crystal  symmetry  theory  cell volume per atom [Å3/atom]
CoNi3Ge4  R3, No. 146  MACE-MPA-0 (machine-learned potential)  12.8